Calculated properties

amorphous-phase Ga₂O₃, nearest metal to an H on metal at an O vacancy holding one H (charge +1) by HSE06 on r2SCAN geometries (remark: such values missed their lab check; a learned potential made the glass; some sites include a lasting rearrangement of the glass) => mean absolute ⁷¹Ga NQCC (C_Q) across 12 sites where that atom is Ga 20.3 MHz, smallest absolute ⁷¹Ga NQCC (C_Q) across 12 sites where that atom is Ga 7.1 MHz, maximum absolute ⁷¹Ga quadrupolar coupling constant C_Q among 12 sites where that atom is Ga 31.2 MHz, 1σ spread in the absolute ⁷¹Ga quadrupole coupling constant C_Q across 12 sites where the atom is Ga 7.3 MHz, size of the quadrupole coupling C_Q of ⁷¹Ga (mean over the 5 sites where it's bonded to 3 O and 1 H) 21.8 MHz, size of the quadrupole coupling C_Q of ⁷¹Ga (mean over the 7 sites where it's bonded to 4 O and 1 H) 19.2 MHz
low-density amorphous InGaZnO₄ (4.75 g/cm³), metal with a share of the trapped electrons at interstitial H (charge -1; with two electrons trapped on metals) by LAK on r2SCAN geometries (remark: such values missed their lab check; a learned potential made the glass; some sites may ionize in a larger cell; most sites include a lasting rearrangement of the glass; most sites are probably less stable than at charge +1) => mean absolute ⁷¹Ga NQCC (C_Q) across 5 sites where that atom is Ga 21.5 MHz, smallest absolute ⁷¹Ga NQCC (C_Q) across 5 sites where that atom is Ga 18.2 MHz, maximum absolute ⁷¹Ga quadrupolar coupling constant C_Q among 5 sites where that atom is Ga 25.0 MHz, 1σ spread in the absolute ⁷¹Ga quadrupole coupling constant C_Q across 5 sites where the atom is Ga 3.0 MHz